r²SCAN+U predicts that elpasolite Rb2NaCrF6 has an average vibrational frequency of the rubidium atoms of 90 cm^-1, an average vibrational frequency of the sodium atoms of 212 cm^-1, an average vibrational frequency of the chromium atoms of 343 cm^-1 and an average vibrational frequency of the fluorine atoms of 275 cm^-1.